{"compound": "Bi₂InTe₃SeCl", "space_group": "Cm", "method": "DFT (PBEsol)", "remark": "doubtful: the cell and its end members may not have kept one structure", "alloy formation enthalpy from the C2/m parent compounds Bi₂InSe₄Cl and Bi₂InTe₄Cl [meV atom⁻¹]": 2.424}